First-principles data

compound & space group & method & nearest-neighbor distance averaged over Te atoms [Å] \\
\hline
HfTe2Cl2 & C2/m & r2SCAN+D3(BJ) & 2.760 \\
NbSnTe$_2$SSe & Pm & r2SCAN+D3(BJ) & 2.824 \\
ordered SrTe$_{0.75}$Se$_{1.25}$ & P1 & DFT (r2SCAN) & 2.633 \\
Ca$_2$SiTe$_2$Se$_2$ & Cmmm & DFT (PBEsol) & 2.716 \\